Computed values

With PBEsol on r2SCAN geometries, we obtain for an extra Mg atom in amorphous Zn2SiO4 (charge 0, mean over cells' lowest sites) (remark: not checked against measurements; a learned potential made the glass; charge or spin leaves the guest in some cells) a formation energy in the Mg-rich limit (bulk Mg reference) of -2.38 eV and a solution energy relative to an isolated Mg atom of -4.09 eV.
With rev-vdW-DF2//r2SCAN+rVV10, we obtain for the reaction ZnBr* + F* + HBr(g) → ZnBr2* + HF(g) at the added Zn atom (originally bonded to 5 F) on ZnF2(110) + 1 ZnF2 unit (1.65 nm² cell) (remark: not checked against measurements) a ligand uptake energy (negative = exothermic) of -0.45 eV.
With r2SCAN, we obtain for an O atom (bonded to 3 Ga; to 4 Ga without the defect; 3.05 Å from the defect) at an O vacancy (charge +2; the missing O was bonded to 3 Ga; nearest metals Ga at 1.6 Å, Ga at 2.2 Å, Ga at 2.6 Å, Ga at 3.3 Å and Ga at 3.4 Å) in a-GaZnO (Ga:Zn = 5:1) (remark: not checked against measurements; a learned potential made the glass; includes a lasting rearrangement of the glass; without the cell's charged background, about 0.2 eV higher per unit of positive charge; with the core hole its sign may differ) an O 1s binding energy shift in the initial-state approximation, relative to the O mean in the pristine film of 0.63 eV and a ΔEB(O 1s, initial state) with respect to the same site in the defect-free cell of -0.29 eV.
With r2SCAN, we obtain for an O atom (bonded to 2 Ga; 3.41 Å from the defect) at interstitial H (charge -1; as a hydroxyl; nearest metals Ga at 2.5 Å, In at 2.7 Å, In at 2.8 Å, In at 3.0 Å and Ga at 3.0 Å) in amorphous 2:3:1 indium-gallium-zinc oxide (remark: such values missed their lab check; a learned potential made the glass; it may ionize in a larger cell; metals trap two of the electrons, and in HSE06 such forms are almost never as stable as charge +1) an oxygen-17 quadrupolar coupling C_Q of -5.70 MHz and a quadrupole asymmetry parameter η of 0.49.